Calculated properties

| Crystal | Symmetry | System | Functional | Result |
|---|---|---|---|---|
| calcium squarate | I41/amd | free carriers (electrons) | HSE06 + SOC | Seebeck coefficient at 600 K and a carrier concentration of 1e+18 cm⁻³ -751 uV/K; Seebeck coefficient at 600 K and a carrier concentration of 1e+19 cm⁻³ -552 uV/K; Seebeck coefficient at 600 K and a carrier concentration of 1e+20 cm⁻³ -355 uV/K; Seebeck coefficient at 600 K and a carrier concentration of 1e+21 cm⁻³ -168 uV/K |
| BaTaSbO6 | P-31c | at 600 K | r2SCAN | median velocity of phonons carrying heat along the worst-conducting direction 1.6 km s⁻¹; κ-weighted median phonon lifetime for transport along the least conductive direction 5.4 ps |